Calculated properties

WC run on AlGaN2 in P4/mmm, #123, +1.5% uniaxial strain along [100] finished: calculated direct gap E_g,dir = 1.927 eV
RS-DDH run on BeH2 in I-42d, -3.6% uniaxial strain along [100] finished: calculated direct gap E_g,dir = 8.129 eV
DFT-PBEsol run on GeSi3 in Pmma, #51 finished: calculated direct gap E_g,dir = 0.444 eV
DFT-PBEsol run on AlInScN3 in P3m1, #156, at 4 GPa finished: calculated direct gap E_g,dir = 2.189 eV
LDA (VWN) run on Cs2PdH6 in Fm-3m, at 3 GPa finished: calculated direct gap E_g,dir = 2.991 eV
WC run on Mg3HgTe4 in P-43m, at 4 GPa finished: calculated direct gap E_g,dir = 1.264 eV
DFT-HSE06 run on chalcopyrite CuGaSe2 in I-42d, -0.8% uniaxial strain along [100] finished: calculated direct gap E_g,dir = 1.369 eV, strain energy per atom = 0.240 meV per atom, uniaxial stress (+ tensile, − compressive) = -0.432 GPa; vs observed: unstrained CuGaSe2 (chalcopyrite, I-42d): band gap = 1.67 eV (direct)
r2SCAN0 run on Al4P2AsSb in R3m, #160, at 8 GPa finished: calculated direct gap E_g,dir = 2.525 eV